| Compound | Symmetry | System | Functional | Remark | Result |
|---|---|---|---|---|---|
| H⁺ fragment ion production via e⁻ + RhHF2 → RhF2 + H⁺ + 2e⁻ in the gas phase | - | - | ωB97M-V//ωB97X-D3(BJ) | not checked against measurements | thermochemical threshold energy at 0 K 15.44 eV |
| tantalum arsenide | I41md | isolated 0.45 nm thick (112) slab, [1-10] transport at 300 K, 4 atomic planes, top and bottom surfaces differ, upper one terminated by Ta | RPBE on rescaled r2SCAN geometries | not checked against measurements | ballistic conductance per width (Fermi level shifted by -0.2 eV) 2.65 G₀/nm; ballistic conductance per width (Fermi level shifted by -0.1 eV) 1.13 G₀/nm; ballistic conductance per width (Fermi level shifted by +0.1 eV) 0.858 G₀/nm; ballistic conductance per width (Fermi level shifted by +0.2 eV) 1.78 G₀/nm |
| gas-phase reaction Mo2O4Cl4 → 2 MoO2Cl2 | - | - | CCSD(T)//PBE0-D3(BJ) | not checked against measurements | dissociation enthalpy at 298 K 27.0 kJ/mol |
| gallium nitride | - | Be_Ga, defects of charge -1, no scattering by free electrons or holes, mean over crystal directions | HSE06 (partly with r2SCAN force constants) + T-matrix and Boltzmann transport | the same calculation in r2SCAN missed its lab check on dopants that give free carriers; the defect's scattering is probably a little low | lattice thermal conductivity at 300 K (1e17 defects/cm³) 238 W/(m K); lattice thermal conductivity at 300 K (1e18 defects/cm³) 237 W/(m K); lattice thermal conductivity at 300 K (1e19 defects/cm³) 223 W/(m K); lattice thermal conductivity at 300 K (1e20 defects/cm³) 162 W/(m K); lattice thermal conductivity at 300 K (1e21 defects/cm³) 73.5 W/(m K) |
| gas-phase fragmentation reaction [AlH2(NH3)]⁺ → [NH3]⁺ + AlH2 | - | - | ωB97M-V//ωB97X-D3(BJ) | not checked against measurements | dissociation energy at 0 K 5.67 eV |
| fluorine-terminated m-ZrO2(-111) with a F surface density of 18.0 nm⁻² | - | ligand transfer F* + BCl3 → Cl* + BFCl2, which hands Cl to a top Zr atom (originally bonded to 5 F and 3 O), surface unit cell of 1.33 nm² | transition-state theory on HSE06-D3(BJ)//r2SCAN+rVV10 | r2SCAN+rVV10 missed its lab check on barriers; a higher saddle may lie on the way; the starting site has a lower form; the surface is metastable, as it has a lower form | log10 of the rate of crossing the barrier in s⁻¹ (from the gas at 1 Torr, per free site, 150 °C) 0.3; log10 of the rate of crossing the barrier in s⁻¹ (from the gas at 1 Torr, per free site, 250 °C) 0.5; log10 of the rate of crossing the barrier in s⁻¹ (from the gas at 1 Torr, per free site, 350 °C) 0.6; log10 of the rate constant of crossing the barrier in s⁻¹ (from the adsorbed state, 150 °C) 5.6; log10 of the rate constant of crossing the barrier in s⁻¹ (from the adsorbed state, 250 °C) 6.7; log10 of the rate constant of crossing the barrier in s⁻¹ (from the adsorbed state, 350 °C) 7.5 |
| isolated neutral Ga–Y atom pair | - | zero of energy at infinitely separated atoms, lowest electronic state obtained | scalar-relativistic MP2 | not checked against measurements | interaction energy (0.4 Å apart) 3661.3 eV; interaction energy (0.45 Å apart) 2606.9 eV; interaction energy (0.5 Å apart) 1914.6 eV; interaction energy (0.6 Å apart) 1065.7 eV; interaction energy (0.7 Å apart) 586.9 eV; interaction energy (0.8 Å apart) 345.2 eV |
| amorphous Al2O3 surface with an OH density of 7.2 nm⁻² | - | reaction O-H* + Ti(NMe2)4 → O-Ti(NMe2)3* + HNMe2 (Ti(NMe2)4 = tetrakis(dimethylamido)titanium), 1.11 nm² surface unit cell | rev-vdW-DF2//r2SCAN+rVV10 | not checked against measurements; one patch of a glass that a learned potential made; the slab has a lower form | reaction energy (from the separated reactants to the separated products, with the surface annealed) -1.87 eV |
| the aqueous cleavage of the Si-Si bond of SiH2(OH)-Si(GeH3)3 (a cluster model of SiGe) by water | - | 3 further explicit waters, in pure water, direct path with no adduct | PBE0-D3(BJ)/SMD//B3LYP-D4 | this method missed its lab check | Gibbs energy of the reactant complex relative to the separated reactants (25 °C) 11.7 kJ/mol; Gibbs energy of the first transition state relative to the separated reactants (Si-O forms, Si-Si breaks and 2 H transfers, 25 °C) 83.0 kJ/mol; Gibbs energy of the intermediate relative to the separated reactants (with the bond broken and a new group on the center, 25 °C) 58.4 kJ/mol; Gibbs energy of the product complex relative to the separated reactants (25 °C) -54.2 kJ/mol |
| the reaction CHOH* → HCO* + H* on Al/Ni-terminated NiAl(110) | - | - | rev-vdW-DF2 | - | O-H distance in the transition state (breaking bond) 1.35 Å; magnitude of the transition state's imaginary frequency (rigid slab) 1203 cm-1; net Bader charge on the adsorbate in the transition state -1.28 e; zero-point correction to the forward barrier -0.19 eV |
| α-cristobalite SiO2(101) with 4.9 single silanols per nm², after adsorbing 2.5 HCl per nm² | - | reaction HCl(g) → HCl(surface, split or whole), 1.63 nm² cell | HSE06//r2SCAN+rVV10 | not checked against measurements | mean reaction energy (from zero up to this coverage) -0.39 eV; mean reaction energy (from 1.2 per nm² up to this coverage) -0.36 eV |
| vapor-phase SiH4 addition to MoO2Br2 producing MoH(O)(SiH3O)Br2 | - | - | ωB97X-D3(BJ) | - | Hirshfeld charge on the Mo in the first reactant 0.83 e; Si-H distance (reacting bond in the second reactant) 1.48 Å; Si-H Mayer bond order (reacting bond in the second reactant) 0.96; Hirshfeld charge on the Si in the second reactant 0.29 e |
| Mo(110) surface carrying 7.2 adsorbed chlorine atoms per nm², with no termination before adsorption | - | reaction HCl(g) → Cl(surface) + 1/2 H2(g), surface unit cell of 0.84 nm² | RPBE//r2SCAN+rVV10 | r2SCAN+rVV10 missed its lab check | mean reaction energy (from zero up to this coverage) -1.47 eV |
| gas-phase reaction GaH2(NEtMe) → GaH2 + NEtMe | - | - | a collision-limit estimate on PBE0-D3(BJ) | not checked against measurements | log10 of an upper bound on the high-pressure rate constant in s⁻¹ (200 °C) -16.5; log10 of an upper bound on the high-pressure rate constant in s⁻¹ (300 °C) -10.4; log10 of an upper bound on the high-pressure rate constant in s⁻¹ (400 °C) -6.1 |
| Nb substituting for Si in a stack of amorphous SiO2 sandwiched between Ru(0001) electrodes, with 1.1 nm⁻² of excess O | - | 2.5 Å from the electrode's outermost atomic layer at interface 1, bonded to 4 O, 10.5×10¹³ cm⁻² | LAK | one site in one model; only its sign was checked against measurements | shift of the electron barrier (positive if the effective work function rises) -0.21 eV |
| an interstitial N2 molecule in amorphous In-Ga-Zn oxide (In:Ga:Zn = 3:2:1) | - | at a site beside a void where it rests at charge 0 as an N2 molecule, with N bonded to no metal, and N bonded to no metal, Fermi level at the conduction band minimum, against N2 gas | DD-PBE0 | a learned potential made the glass; not checked against measurements; without dispersion; one site in one model | formation energy (charge 0) 1.60 eV |
| InGaZnO4 | P2/m | interstitial O, Ga and Zn ordered in rows, charge +1, spin 1/2, about Cs symmetry, nucleus: In with 6 O at 2.14 to 2.26 Å, 5.71 Å from the atom with the most spin, mean of 2 alike | PBEsol on HSE06 geometries | the state is in doubt | quadrupole coupling eQVzz/h of ¹¹⁵In 191 MHz; net spin on the atom (in its Voronoi cell) 0.001 electrons |
| wurtzite AlN with Sc on 33.3% of the cation sites, with the dopants filling adjacent basal planes in turn | - | stress-free, Al32Sc16N48 cell, uniform polarization reversal through the layered hexagonal structure | r2SCAN+rVV10 | - | volume per cation site (at the transition state) 22.29 Å³; c/a ratio (at the transition state) 1.312; theoretical band gap (at the transition state) 2.91 eV |
| product complex for the gas-phase ligand-exchange reaction Ti(CH3)Cl3 + Al(CH3)3 → Ti(CH3)2Cl2 + Al(CH3)2Cl | - | total electron spin 0 | ωB97M-V//ωB97X-D3(BJ) | not checked against measurements | enthalpy at 298 K relative to the separated reactants -75.1 kJ/mol |
| amorphous In2O3 | - | In atom (bonded to 5 O; 2.68 Å from the defect) at interstitial H (charge -1; as a hydroxyl; nearest metals In at 2.7 Å, In at 2.8 Å, In at 2.9 Å, In at 3.0 Å and In at 3.1 Å) | DFT-r2SCAN | such values missed their lab check, which had only other elements; a learned potential made the glass; it may ionize in a larger cell; metals trap two of the electrons, and in HSE06 such forms are almost never as stable as charge +1 | quadrupole coupling C_Q of ¹¹⁵In -273 MHz; field-gradient asymmetry η 0.35 |
| h-boron nitride | - | Ru_B, each chemical potential set to the energy per atom of the pure element | DFT-HSE06 | a hybrid suits this metal reservoir poorly; not checked against measurements | formation energy with Fermi level at valence band top (charge -3) 21.38 eV |
| a single Nb adatom on graphene | - | - | transition-state theory on rev-vdW-DF2 | the same calculation in r2SCAN+rVV10 missed its lab check on barriers; assumes that the spin changes freely along the path; functionals disagree on its spin; the prefactor is assumed, and may be tenfold off | rate per path of hopping in the easiest direction (25 °C) 4.9e+06 s⁻¹; rate per path of hopping in the easiest direction (100 °C) 1e+08 s⁻¹; rate per path of hopping in the easiest direction (250 °C) 3.6e+09 s⁻¹; rate per path of hopping in the easiest direction (400 °C) 2.8e+10 s⁻¹ |
| wet-etch step in which HCl in water breaks the Si-Ge bond of the SiGe cluster model Si(GeH3)(OH)2-GeH3 | - | 3 additional explicit water molecules, 1 M preassociated etchant, direct pathway without adduct formation | LC-ωPBE-D3(BJ)/SMD//B3LYP-D4 | this method missed its lab check | Gibbs energy of the reactant complex relative to the separated reactants (25 °C) 13.8 kJ/mol; Gibbs energy of the first transition state relative to the separated reactants (Si-Cl forms and Si-Ge breaks, 25 °C) 110.2 kJ/mol; Gibbs energy of the intermediate relative to the separated reactants (with the bond broken and a new group on the center, 25 °C) 90.8 kJ/mol; Gibbs energy of the second transition state relative to the separated reactants (2 H transfers, 25 °C) 89.6 kJ/mol; Gibbs energy of the product complex relative to the separated reactants (25 °C) -54.9 kJ/mol |
| La-doped polar orthorhombic ZrO2 (Pca2₁) with La on 12.5% of cation sites and charge-compensating vacancies on 3.12% of O sites | - | cell and ions relaxed to zero stress, single Zr28La4O62 SQS cell, single-domain state, 1 along the long axis, 3 along P measured from the fluorite phase | DFT (LDA) | not checked against measurements; the polar phase is strongly distorted | elastic constant C11 318 GPa; elastic constant C22 391 GPa; elastic constant C33 376 GPa; elastic constant C23 149 GPa; elastic constant C13 121 GPa; elastic constant C12 135 GPa |